First-principles data

Formula	Symmetry	Case	Functional	Remark	Result
rutile-type IrO2	-	uniaxial strain ∥ [001]: +3%, transverse dimensions constant	DFT (PBEsol)	-	c-axis resistivity–mean free path product 14.90 10⁻¹⁶ Ω m²; E(ε) − E(0) 19.05 meV per atom; uniaxial stress (tension positive) 18.91 GPa
Ti3MoAl2	P4/mmm	at the lattice parameters of Ti3MoGa2	DFT (r2SCAN)	doubtful	c-axis resistivity–mean free path product 34.15 10⁻¹⁶ Ω m²